Calculated properties

compound & symmetry & system & method & remark & density of states within about 0.2 eV of the Fermi level [states/eV per atom] \\
\hline
(0001)-oriented CuAu₃ surface & P6₃/mmc & 11.7 Å film & DFT-r2SCAN & doubtful & 0.303 \\
In8Al & - & (100) film, about 10 Å thick & optB88-vdW & - & 0.462 \\
(100)-oriented Ga₂In₂Mg₇ surface & C2/m & 6.8 Å film & DFT-r2SCAN & - & 0.403 \\
(0001)-oriented Bi₂Ti₆N surface & P-3m1 & 9.6 Å film & r2SCAN+rVV10+SOC & - & 1.151 \\
(101)-oriented WV₈ surface & I4/mmm & 11.3 Å film & WC & - & 1.320 \\
ScNiC2 & P4/nmm & (100) surface, 10.0 Å film & DFT-HSE06 & - & 0.324 \\
(110)-oriented Al₃AgY₄ surface & P4/mmm & 12.6 Å film & EV93 & - & 0.698 \\
Zr2Ni4ZnAl & P-3m1 & (10-10) surface, 7.0 Å film & DFT-HSE06 & - & 0.385 \\